Computed values

When a bismuth-for-lead substitution in lead bromoiodide [Pnma] is calculated with r²SCAN+rVV10 with HSE06 band edges (remark: further charges may be stable), the (+/-) CTL above the VBM is 2.37 eV, the (+/-) CTL below the CBM is 0.89 eV, the (-/3-) CTL above the VBM is 2.69 eV and the (-/3-) CTL below the CBM is 0.56 eV.